We ran DD-PBE0 on HSE06 geometries on Ru_Al in AlN (charge -2, spin 3/2, about C3v symmetry, nucleus: Ru with 4 N at 2.16 to 2.21 Å, part of the defect and with the most spin) (remark: not checked against measurements) and found that its quadrupole coupling eQVzz/h of ¹⁰¹Ru is 10.6 MHz.